DFT results

monoclinic Ca2 Ga1 Ge1 [P2₁/m]; DFT-r2SCAN; elastic tensor component C44 43.4 GPa; elastic tensor component C55 29.2 GPa; elastic tensor component C66 39.9 GPa; elastic tensor component C15 -4.6 GPa; elastic tensor component C25 0.3 GPa; elastic tensor component C35 2.0 GPa
orthorhombic P1 S1 Se2 Tl1 [Immm]; r2SCAN+rVV10; nearest-neighbour P–Se distance 2.13 Å; nearest-neighbour P–S distance 2.14 Å; nearest-neighbour Tl–Se distance 3.42 Å